DFT results

## monoclinic La$_8$Zn$_7$C$_8$Bi in Cm, no. 8
r2SCAN results
density: 6.21 g/cm³
energy above competing phases: 48 meV/atom
cohesive energy: 4.76 eV/atom
states at Fermi level: 0.62 per eV per atom

## (321) cubic V$_6$CoIr surface in Pm-3, no. 200
r2SCAN results
work function: 4.1 eV

## AgCd2GaO4 in I-42m
r2SCAN results
magnetic moment: 0.0 μB/atom

## monoclinic NaBi$_5$Ta$_4$O$_{18}$ in Cm, no. 8
r2SCAN+rVV10 results
magnetic moment: 0.0 μB/atom

## Y3Si6N11 in P4bm
an optimally tuned hybrid with spin-orbit coupling results
calculated band gap: 4.9 eV

## tetragonal BiCu$_3$Se$_4$ in I-42m, no. 121
r2SCAN+rVV10 results
density: 6.45 g/cm³
energy above competing phases: 50 meV/atom
cohesive energy: 3.43 eV/atom
states at Fermi level: 0.55 per eV per atom

## (-121) triclinic ScTi$_9$N$_9$ surface in P-1, no. 2
r2SCAN results
adsorption energy of whole H2O in r2SCAN: -0.69 eV

## hexagonal CoGa$_2$Al$_6$ in P-62m, no. 189, B at an interstitial site
r2SCAN results
binding energy of one added B atom: -0.38 eV
volume that one added B atom takes up: 6.5 Å³
change of the cell's net moment with one B atom added: 0.00 μB

## Mg3Au in P63/mmc
r2SCAN results
density: 5.59 g/cm³
energy above competing phases: 19 meV/atom
cohesive energy: 2.55 eV/atom
states at Fermi level: 0.27 per eV per atom

## cubic Cd$_3$ZnS$_4$ in P-43m, no. 215
HSE06 results
formation energy: -0.8 eV/atom

## tetragonal Ba$_5$Y$_8$Zn$_4$O$_{21}$ in I4/m, no. 87
r2SCAN+rVV10 results
volume: 14 Å³/atom

## cubic MgZr$_3$ in Pm-3m, no. 221
r2SCAN+rVV10 results
bulk modulus: 81 GPa